MgMn2F6 in R-3, (0001) surface, 10.1 Å film by LDA+U → electron affinity 3.85 eV
Sc2Au2Zn3 (100) in C2/m, 13.2 Å thick film by r2SCAN meta-GGA → DOS within ~0.2 eV of EF 0.575 states/eV per atom